{"formula": "As1 Li1 Mn1", "sg": "P4/nmm", "xc": "r²SCAN", "K_0 [GPa]": 48}
{"formula": "As2 Bi1 Te1 Y4", "sg": "P2/m", "xc": "r2SCAN+rVV10", "remark": "metallic, and in good metals electrons carry most of the heat", "bulk-to-shear modulus ratio": 1.54, "longitudinal sound velocity v_L [km s⁻¹]": 4.62, "transverse wave speed c_T [km s⁻¹]": 2.73, "v_m [km s⁻¹]": 3.02, "Debye temperature θ_D [K]": 300, "minimum lattice thermal conductivity κ_min [W/(m·K)]": 0.62}
{"formula": "Na3 O8 Ru1 Sc3", "sg": "R-3m", "xc": "r²SCAN", "CBM effective mass [m_e]": 15.00}
{"formula": "ScNiRuZn", "sg": "Pmmm", "xc": "r²SCAN", "modulus of rigidity (G) [GPa]": 70.8, "E-modulus [GPa]": 185, "Poisson's ratio σ": 0.30, "ρ [g/cm3]": 8.01, "inverse volume compressibility [GPa]": 156, "universal anisotropic index": 0.38}